First-principles data

Crystal  Space group  System  Theory  Remark  Result
gas-phase formation of TaCl3F2 and HCl from TaCl4F and HF by protonolysis  -  -  transition-state theory with Eckart tunneling on CCSD(T)//ωB97X-D3(BJ)  the same calculation in ωB97M-V missed its lab check on rates; overstated, as the saddle lies below the reactants; its basis overbinds saddles with such heavy atoms, so the barrier is probably too low  log₁₀ of the second-order rate constant (cm³ molecule⁻¹ s⁻¹) in the infinite-pressure limit at 100 °C -13.0; log₁₀ of the second-order rate constant (cm³ molecule⁻¹ s⁻¹) in the infinite-pressure limit at 200 °C -12.9; log₁₀ of the second-order rate constant (cm³ molecule⁻¹ s⁻¹) in the infinite-pressure limit at 300 °C -12.9; log₁₀ of the second-order rate constant (cm³ molecule⁻¹ s⁻¹) in the infinite-pressure limit at 400 °C -12.8
amorphous In-Ga-Zn oxide (In:Ga:Zn = 2:3:1)  -  In atom (with a share of the trapped electrons; neighbours O at 2.11, 2.18 and 2.21 Å; nearest metal Ga at 2.63 Å; 3.56 Å from the defect) at interstitial H (charge -1; as a hydroxyl; nearest metals Zn at 2.3 Å, Zn at 2.4 Å, Ga at 2.5 Å, Ga at 2.6 Å and Zn at 2.7 Å)  r2SCAN  not checked against measurements; a learned potential made the glass; metals trap two of the electrons, and in HSE06 such forms are almost never as stable as charge +1; without the cell's charged background, about 0.2 eV higher per unit of positive charge; with the core hole its sign may differ  initial-state chemical shift of the In 1s binding energy from its mean in the defect-free film 0.17 eV; In 1s binding energy shift without final-state effects, relative to the same atom in the absence of the defect 0.24 eV
gaseous Ru(PhEt)(dmbd)  -  name: (2,3-dimethylbutadiene)(ethylbenzene)ruthenium  binary-encounter-Bethe (BEB) theory on G0W0 levels//ωB97X-D3(BJ)  not checked against measurements  σ_max (total electron-impact ionization) 45.9 Å²; electron energy at the peak of the ionisation cross section 70 eV
tetragonal Al3Ru2  I4/mmm  Si_Ru, Δμi ≤ 0 and vacancy E_f ≥ 0 as the only bounds on the rich limits, no limits from other compounds  optB86b-vdW on r2SCAN geometries  not checked against measurements; may not be converged with the cell's size  dissolution energy of Si from bulk Si (Ru-rich) 2.03 eV; dissolution energy of Si from bulk Si (Al-rich) 0.36 eV
solid Na(C10H20O5)(hfac) (C10H20O5 has SMILES C1COCCOCCOCCOCCO1)  -  molecular solid, space group P-1, 2 f.u. per primitive cell, ordered approximation to the disordered crystal  r2SCAN-D4//rev-vdW-DF2  the same calculation in rev-vdW-DF2 missed its lab check on differences between like compounds; melting and decomposition are ignored; this method overstates metal-organics' vapor pressures, on average over tenfold  log10 vapour pressure (Pa) at 25 °C -4.5; log10 vapour pressure (Pa) at 125 °C 1.4; log10 vapour pressure (Pa) at 175 °C 3.3; log10 vapour pressure (Pa) at 225 °C 4.9; sublimation point at 1 Torr 416 K
cubic SrTiO3  Pm-3m  interstitial Mn, in the growth that favours it most, with chemical potentials relative to the elements of 0 eV for Mn  r2SCAN with HSE06 band edges  a lower state may be missing; not checked against measurements  formation energy at the VBM for charge state +4 -5.65 eV; formation energy at the VBM for charge state +3 -4.93 eV; formation energy at the VBM for charge state +2 -2.63 eV; defect formation energy with EF halfway between the VBM and CBM 0.07 eV
(CH3)3CNH2* → (CH3)3CNH* + H* on Mo(110) precovered with 3.6 N(CH3)2/nm²  -  surface cell area 1.12 nm²  optB88-vdW//rev-vdW-DF2  the same calculation in rev-vdW-DF2 missed its lab check on clean surfaces' barriers; the layer rearranges into a higher form than its reference, and a lower one may exist  activation barrier relative to the adsorbed reactant 0.90 eV; TS energy vs. gas-phase reactant 0.56 eV; TS energy shift, covered minus clean surface, gas-referenced 1.21 eV
Al(C2H5)2I adsorbed on Al-terminated Al3Ti(110)  -  -  detailed balance with unit sticking on rev-vdW-DF2  this method missed its lab check on binding energies; some starts fell apart, so it may be short-lived  common logarithm of the desorption rate coefficient k_des in s⁻¹ at 200 °C 3.5